Calculated properties

formula & space group & case & functional & average outward movement of the atoms coordinating the defect site [angstrom] & largest host-atom relaxation distance [angstrom] \\
\hline
monoclinic Ti$_{3}$ZrO$_{8}$ & Pm, #6 & neutral Vac$_\text{Ti}$ center (site 2 of 3), 24-site supercell & r2SCAN meta-GGA & -0.142 & 1.479 \\
CaCrO4 & I41/amd & neutral Cr-on-Ca antisite, 36-atom cell & DFT (PBE) & -0.022 & 0.378 \\
GeSi5N8 & R-3m & neutral N vacancy (next to 4 Si), 28-atom cell & DFT (PBEsol) & 0.030 & 0.048 \\
tetragonal zinc indium selenide & I-4, #82 & neutral In$_\text{Zn}$ center, 35-site supercell & DFT (PBEsol) & 0.158 & 0.160 \\
Si2CGe & P-4m2 & neutral C vacancy, under -1% of biaxial strain in the (001) plane (on the ordered crystal's own axes), 32-atom cell & DFT (PBE) & -0.203 & 0.331 \\
tetragonal NbTaTiC$_{3}$ & I4mm, #107 & neutral Ti$_\text{Nb}$ center, 30-site supercell & r2SCAN meta-GGA & -0.022 & 0.029 \\
half-Heusler RuTaSb & - & neutral Sb$_\text{Ta}$ center, 24-site supercell & DFT (PBEsol) & 0.024 & 0.050 \\
Sc3AlN4 & Cmmm & neutral Al vacancy, 32-atom cell & DFT-LDA & 0.186 & 0.196 \\
NaPF6 & R-3 & neutral P vacancy, 32-atom cell & DFT (PBEsol) & 0.023 & 0.453 \\
TiTaNb2C2 & P3m1 & neutral Nb-on-Ta antisite, 24-atom cell & DFT (PBEsol) & 0.006 & 0.006 \\
orthorhombic sodium hydroxide & Pbcm, #57 & neutral Vac$_\text{O}$ center, 24-site supercell & DFT (PBEsol) & -1.096 & 1.105 \\
tetragonal NiCoSi$_{4}$ & P4/mmm, #123 & neutral Ni$_\text{Co}$ center, 24-site supercell & DFT (PBEsol) & 0.028 & 0.028 \\